{"compound": "TaMoCN", "space_group": "R3m", "method": "r2SCAN", "in-plane ρλ product [10⁻¹⁶ Ω m²]": 7.344, "ρλ product along [001] [10⁻¹⁶ Ω m²]": 39.12}
{"compound": "MnAg2AuS4", "space_group": "I-42m", "system": "-0.5% biaxial strain in the (001) plane", "method": "MACE-MPA-0 (machine-learned potential)", "remark": "without LO-TO splitting", "ω_max(Γ) [cm-1]": 347}
{"compound": "MgCaZn3Te5", "space_group": "Imm2", "method": "r2SCAN", "electron band mass [mₑ]": 0.17}
{"compound": "Pd2MgCa2", "space_group": "C2/m", "method": "HSE06", "V/N [Å3/atom]": 23}
{"compound": "ZnMg3Si2O8", "space_group": "R-3m", "method": "r2SCAN", "softest optical mode frequency at q = 0 (negative if unstable) [cm-1]": 143.8, "one-third of the trace of the high-frequency dielectric tensor": 3.094, "directionally averaged long-wavelength refractive index": 1.759, "signed birefringence (n_ε − n_ω)": -0.027}
{"compound": "Sc3Te2Se", "space_group": "P-3m1", "system": "-4.5% uniaxial strain along [0001]", "method": "optB88-vdW", "remark": "without LO-TO splitting", "ω_max(Γ) [cm-1]": 228}
{"compound": "iron monosilicide", "space_group": "Pm-3m", "system": "pressure: 6 GPa", "expt.": "FeSi (cubic): band gap = 0.06 eV (approximate, at or below 100 K; gap disappears on warming)", "method": "HSE03", "calculated E_gap [eV]": 0.0}
{"compound": "bixbyite In2O3", "space_group": "Ia-3", "system": "+2.4% biaxial strain in the (001) plane, other dimensions held", "expt.": "unstrained In2O3 (Ia-3): band gap = 2.61 eV", "method": "HSE06", "calculated E_gap [eV]": 2.3}
{"compound": "monoclinic tungsten diphosphide", "system": "uniaxial strain ∥ [100]: +3%, transverse dimensions constant", "method": "vdW-DF-cx", "mean density of states in a window of roughly ±0.2 eV centred on E_F [states/eV per atom]": 0.314}
{"compound": "SnPb7Se8", "space_group": "P4/mmm", "method": "PBEsol", "remark": "without LO-TO splitting", "ω_max(Γ) [cm-1]": 135}
{"compound": "Ni5GeAs", "space_group": "P4/mmm", "method": "SevenNet-l3i5 (machine-learned potential)", "V/N [Å3/atom]": 12}
{"compound": "TiTaIr2", "space_group": "Pm", "system": "on the lattice of ZrTaIr2", "method": "HSE06", "mean density of states in a window of roughly ±0.2 eV centred on E_F [states/eV per atom]": 0.552, "average Fermi velocity [10⁵ m/s]": 3.711}
{"compound": "Bi2TeO6", "space_group": "Ccce", "system": "constrained to the Bi2SeO6 lattice", "method": "r2SCAN+D4", "remark": "without LO-TO splitting", "ω_max(Γ) [cm-1]": 809}
{"compound": "AlZn2LiS4", "space_group": "I-42m", "method": "PBEsol", "hole effective mass m_h* harmonically averaged over directions [mₑ]": 0.685, "Voigt–Reuss–Hill shear modulus [GPa]": 27.98, "aggregate Young's modulus Y (VRH) [GPa]": 73.13, "elastic stiffness coefficient c11 [GPa]": 86.04, "elastic stiffness coefficient c12 [GPa]": 49.19}
{"compound": "CuNi4Ti", "space_group": "F-43m", "method": "TM", "remark": "doubtful", "mean density of states in a window of roughly ±0.2 eV centred on E_F [states/eV per atom]": 0.608}
{"compound": "ordered Sn0.375Ge0.625", "space_group": "Cm", "system": "ε_biax = +2% in the (001) plane", "method": "r2SCAN", "softest optical mode frequency at q = 0 (negative if unstable) [cm-1]": 45.20}
{"compound": "In2Ni6C", "space_group": "Fm-3m", "method": "PET-OMat-S (machine-learned potential)", "elastic stiffness coefficient c11 [GPa]": 137.9, "elastic stiffness coefficient c12 [GPa]": 149.7, "elastic stiffness coefficient c44 [GPa]": 70.07}
{"compound": "SnAu2", "space_group": "I4/mmm", "method": "LDA", "V/N [Å3/atom]": 19}
{"compound": "PdRhIn2", "space_group": "Fm-3m", "method": "HISS+SOC", "mean density of states in a window of roughly ±0.2 eV centred on E_F [states/eV per atom]": 0.376, "average Fermi velocity [10⁵ m/s]": 9.291}
{"compound": "NiPd2RuGe2", "space_group": "P-4m2", "system": "uniaxially strained by +0.5% along [001]", "method": "HSE06", "remark": "without LO-TO splitting", "ω_max(Γ) [cm-1]": 283}
{"compound": "Ga2Ti2La", "space_group": "I4/mmm", "method": "LDA", "remark": "doubtful: it includes the strain energy of another functional's geometry", "formation enthalpy [eV/atom]": -0.3}
{"compound": "BiCaBaH", "space_group": "P-6m2", "method": "HSE06", "calculated E_gap [eV]": 1.1}
{"compound": "K2P2SO5", "space_group": "Imm2", "method": "LDA", "remark": "doubtful: it includes the strain energy of another functional's geometry", "formation enthalpy [eV/atom]": -2.1}
{"compound": "CuRu2Hf3", "space_group": "P4/mmm", "method": "HSE06", "mean density of states in a window of roughly ±0.2 eV centred on E_F [states/eV per atom]": 0.379}
{"compound": "Pb3SnSSe2Te", "space_group": "Pmm2", "method": "PET-OMat-S (machine-learned potential)", "V/N [Å3/atom]": 30}
{"compound": "zinc blende Si0.5Ge0.5", "space_group": "F-43m", "system": "uniaxially strained by +0.75% along [110]", "method": "Tersoff (force field)", "strain energy E_s [meV/atom]": 0.544, "axial stress under uniaxial loading (tensile positive) [GPa]": 1.094}
{"compound": "InSeS", "space_group": "P21/c", "method": "r2SCAN", "V/N [Å3/atom]": 27}
{"compound": "SrInGeH", "space_group": "P3m1", "method": "PBEsol", "softest optical mode frequency at q = 0 (negative if unstable) [cm-1]": 103.2}
{"compound": "MoZrN", "space_group": "P4/nmm", "method": "HSE06", "mean density of states in a window of roughly ±0.2 eV centred on E_F [states/eV per atom]": 0.310, "Voigt–Reuss–Hill shear modulus [GPa]": 157.4, "aggregate Young's modulus Y (VRH) [GPa]": 395.1, "elastic stiffness coefficient c11 [GPa]": 515.7, "elastic stiffness coefficient c12 [GPa]": 149.8, "elastic stiffness coefficient c13 [GPa]": 155.4}
{"compound": "Ti3Co4Zn", "space_group": "R-3m", "method": "LDA", "remark": "doubtful: it includes the strain energy of another functional's geometry", "formation enthalpy [eV/atom]": -0.4}
{"compound": "ordered HgS0.75Te0.25", "space_group": "Cm", "method": "rSCAN", "remark": "doubtful: it includes the strain energy of another functional's geometry", "formation enthalpy [eV/atom]": -0.2}
{"compound": "Ga7N3Sb2As2", "space_group": "P1", "method": "PET-OMat-S (machine-learned potential)", "V/N [Å3/atom]": 19}